Simulation summary

Ir(211) with adsorbed Ir(CH2CHCH2)2; rev-vdW-DF2; shortest bond from adsorbate Ir to surface Ir: 2.63 Å; smallest bond length between C of the adsorbate and Ir of the surface: 2.09 Å; longest C-C bond length in the adsorbate: 1.49 Å; maximum Ir-C bond length within the adsorbate: 2.20 Å